First-principles data

r2SCAN with HSE06 band edges gives a calcium-on-aluminum antisite in Ca11Al14O32 (space group C2) (Wyckoff 4c, x = 0.02, y = 0.13, z = 0.29) (remark: further charges may be stable) an emission width at 300 K (electron capture at charge 0) of 0.71 eV. r2SCAN with HSE06 band edges predicts that a scandium monovacancy in BaAgScS3 (space group Pnma) (at the defect's most favorable μ limit) has a formation energy with Fermi level in mid gap of 0.56 eV.